DFT results

the gas-phase reaction Ba(OtBu)2 → Ba(OH)(OtBu) + Me2C=CH2 was studied in ωB97M-V//PBE0-D3(BJ) in PySCF (remark: not checked against measurements), where its ΔrH(298 K) equals 64.4 kJ mol⁻¹.
Within ωB97M-V//ωB97X-D3(BJ), the gas-phase dissociative electron attachment e⁻ + Si(SiMe3)F3 → SiF3 + SiMe3⁻ (remark: not checked against measurements) is found to have a 0 K thermochemical limit for the reaction of 2.91 eV.
An In-on-Sn substitution in rutile SnO<sub>2</sub> (charge -1, atom: Sn with 6 O at 2.03 to 2.08 Å, 3.2 Å from the defect) was studied in PBEsol ΔSCF on r2SCAN geometries (remark: such values missed their lab check, which had only other elements), where its Sn 3d core-level binding energy shift from the defect-free crystal equals -0.48 eV.
the gas-phase dissociative electron attachment e⁻ + GeCl3(StBu) → GeCl3 + StBu⁻ was studied in r2SCAN-D4//ωB97X-D3(BJ) (remark: not checked against measurements), where its 0 K thermochemical limit for the reaction equals 0.97 eV.
A C atom (bonded to 2 H, O and C) of intact adsorbed BuOH on hydroxylated monoclinic HfO2(-111), with 2.3 terminal OH and 2.3 bridging OH per nm² (coverage 0.76 per nm²) was studied in r2SCAN+rVV10, where its shortest C–H bond length equals 1.09 Å, its C-H bond length (max) equals 1.10 Å, its C-O bond distance equals 1.43 Å, its internuclear distance of the carbon-carbon bond equals 1.52 Å and its Δz above the uppermost heavy atom of the adsorbate-free surface equals 1.5 Å.
Si segregated at the Σ3 (111)[1-10] symmetric tilt grain boundary in fcc Ir (0.77 nm² per solute atom) was studied in RPBE (remark: the same calculation in r2SCAN missed its lab check), where its segregation energy at the preferred site with respect to the substitutional position in bulk Ir (negative = exothermic) equals -0.12 eV.
Within ωB97M-V/SMD//B3LYP-D4, the second intermediate in the aqueous cleavage of the Si-N bond of Si(NH2)3-NH2 (a cluster model of silicon nitride) by water (helped by H2PO4⁻) (3 further explicit waters, etchant at 1 mol/L, associative path; at this point: adduct) is found to have a WBI of the Si–N bond to the leaving group of 0.47, an IAO-derived charge of the silicon center of 1.74 e, a leaving N atom charge (IAO) of -0.77 e and a Wiberg bond index of the newly formed Si–O bond of 0.66.
the aqueous Si-Si cleavage reaction between HF and the SiH<sub>2</sub>F-SiH<sub>3</sub> cluster model of silicon (3 additional explicit H₂O, etchant at 1 mol L⁻¹, associative reaction path) was studied in DLPNO-CCSD(T)/CBS//B3LYP-D4 plus ωB97M-V/SMD solvation (remark: this method missed its lab check), where its ΔG of the reactant complex vs. separated reactants (25 °C) equals 28.9 kJ mol⁻¹, its ΔG<sub>TS1</sub> relative to the sum of the isolated reactants (Si–F bond making, T = 25 °C) equals 39.1 kJ mol⁻¹, its ΔG(separated reactants → intermediate adduct) at 25 °C equals 43.3 kJ mol⁻¹, its ΔG(TS2) vs. separated reactants (Si-Si breaks, H transfer, 25 °C) equals 94.7 kJ mol⁻¹ and its relative free energy of the product complex (PC) at 25 °C, with the sum of the isolated reactants set to zero equals -97.7 kJ mol⁻¹.
Si on Al's site next to interstitial H in alpha-Al2O3 (space group R-3c) (charge -1, C3 symmetry, local vibrational mode: the 2nd highest of 2, a bend or wag of H across its bonds to Si and Al, 2-fold degenerate) was studied in RPBE at r2SCAN's lattice, where its harmonic frequency equals 1283 1/cm.
the gas-phase dissociation GeH2(NMe3) → GeH2 + NMe3 was studied in B2GP-PLYP-D3(BJ)//ωB97X-D3(BJ) (remark: not checked against measurements), where its BDE(0 K) equals 1.26 eV.
the P21/c monoclinic phase of Hf<sub>0.5</sub>Zr<sub>0.5</sub>O<sub>2</sub> with Zn dopants at 3.12% of cation sites and charge-neutralizing O vacancies at 1.56% of sites (zero stress, one Zr<sub>16</sub>Hf<sub>15</sub>ZnO<sub>63</sub> special quasirandom structure (SQS)) was studied in r2SCAN+rVV10, where its average Bader charge of Zn equals 1.37 e, its average Bader charge of Hf equals 2.72 e, its average Bader charge of Zr equals 2.68 e and its average Bader charge of O equals -1.35 e.
Within RPBE, a single Mo adatom on Co(0001) with Ir in a quarter of its top layer (remark: not checked against measurements; functionals disagree on its spin; the added element's arrangement is assumed) is found to have a lowest hopping diffusion barrier of 0.400 eV.